{"formula": "amorphous gallium-zinc oxide (5:1 Ga:Zn)", "case": "Ga atom (bonded to 4 O; 2.99 Å from the defect) at interstitial H (charge +1; as a hydroxyl; nearest metals Ga at 2.4 Å, Zn at 2.5 Å, Ga at 3.0 Å, Ga at 3.1 Å and Ga at 3.2 Å)", "xc": "HSE06 on r2SCAN geometries", "remark": "such values missed their lab check; a learned potential made the glass", "gallium-71 quadrupolar coupling C_Q [MHz]": 22.2}
{"formula": "amorphous indium-gallium oxide (2:1 In:Ga)", "case": "Ga atom (bonded to 5 O at 1.88 to 2.05 Å), quenched sample no. 7, free of defects", "xc": "LAK on r2SCAN geometries", "remark": "such values missed their lab check; a learned potential made the glass", "gallium-71 quadrupolar coupling C_Q [MHz]": -13.6}